{"compound": "monoclinic Co₃OF₅", "space_group": "Cm", "method": "r2SCAN+U shifted to the HSE06 gap", "refractive index along the b axis at 589 nm": 1.63, "refractive index at 589 nm for light polarized at 47° to a": 1.79, "n (λ = 589 nm, E at 27° to c)": 2.30}